r²SCAN+rVV10 gives InGaThBr6 (space group P-31c) a quadrupole coupling size (Ga) of 1.94 MHz, a highest NQR line (Ga) of 0.968 MHz, a field gradient Vzz (Th) of 4.12 ×10²¹ V/m², a field gradient's asymmetry (Th) of 0.00, a quadrupole coupling size (Th) of 310 MHz and a highest NQR line (Th) of 93.0 MHz.
r²SCAN+rVV10 gives Br2IK5O (space group Immm, #71) a quadrupole coupling size (I) of 57.5 MHz, a highest NQR line (I) of 16.0 MHz, a field gradient Vzz (Br) of 0.85 ×10²¹ V/m², a field gradient's asymmetry (Br) of 0.96, a quadrupole coupling size (Br) of 6.33 MHz and a highest NQR line (Br) of 3.62 MHz.
r2SCAN gives Hf2NiSb (space group P21/m) a quadrupole coupling size (Sb) of 16.7 MHz and a highest NQR line (Sb) of 5.01 MHz.
r2SCAN predicts that LiMnO6Ru (space group C2, #5) has a quadrupole coupling size (Mn) of 5.28 MHz, a highest NQR line (Mn) of 1.51 MHz, a field gradient Vzz (Ru) of 8.05 ×10²¹ V/m², a field gradient's asymmetry (Ru) of 0.92, a quadrupole coupling size (Ru) of 89.6 MHz and a highest NQR line (Ru) of 24.0 MHz.